formula; space group; functional; lowest photon energy with direct absorption coefficient α_dir ≥ 1 μm⁻¹ [eV]; theoretical onset energy in excess of the band gap E_g [eV]; lowest photon energy with direct absorption coefficient α_dir ≥ 10 μm⁻¹ [eV]; direct absorption coefficient at 589 nm [per μm]; η_max of an ideal 0.5 μm thick solar cell (direct transitions only) [%]
KLaIn2Br6; R3; r2SCAN+rVV10 shifted to the HSE06 gap; 4.19; 0.19; 4.41; 0.00; 0.0